* MoPt2-type CrNi2 [Immm, no. 71]: HSE06 N(E) within ~0.2 eV of EF 0.538 states/eV per atom, Fermi-surface average of vF 4.721 10⁵ m/s
* BaTiF6 [Cmme, no. 67]: r²SCAN+D3(BJ) (remark: without LO-TO splitting) highest Γ-point phonon frequency 585 cm^-1
* La2Au [Fm-3m]: r²SCAN calculated band-gap energy 0.00 eV
* YV2Ga2 [I4/mmm, no. 139], at 20 GPa: r²SCAN mean atomic volume 15.3 Å³/atom
* MgPb3SnSe5 [R3m]: r²SCAN harmonic mean of the directional hole effective masses 0.150 m_0
* Al5P3BiSb [R3m], +1.8% shear strain between [1-100] and [0001]: r²SCAN+rVV10 N(E) within ~0.2 eV of EF 0.053 states/eV per atom
* YZn5 [F-43m, no. 216]: HSE06 calculated band-gap energy 0.00 eV
* Hf2Au3Rh [P4mm, no. 99]: HSE06 calculated band-gap energy 0.00 eV